At the r2SCAN meta-GGA level, SnPtS3Se (Ima2) shows a lattice constant a of 7.523 Å, a lattice constant b of 10.23 Å, a lattice constant c of 7.195 Å, a density of 5.865 g/cm³ and a mean distance to the nearest neighbour of 2.447 Å.
According to rev-vdW-DF2, 1T-TaSe2 (P-3m1) (-1% (0001) biaxial strain) has a lowest optical phonon at the zone centre (negative if imaginary) of 153.2 cm⁻¹.
According to DFT (PBE), CaZn2Si2 (P4/nmm) has a formation energy of -0.24 eV/atom.
At the rVV10 level, Zn3GeO4 (R3m) shows a density of 5.356 g/cm³, a mean distance to the nearest neighbour of 2.013 Å, a lattice constant a of 3.399 Å, a lattice constant c of 30.93 Å and a mean distance from the Zn site to its 4 nearest neighbours of 2.081 Å.